First-principles data

1. I₃Si in R3̄: DFT-HSE06 calculated least direct gap 3.92 eV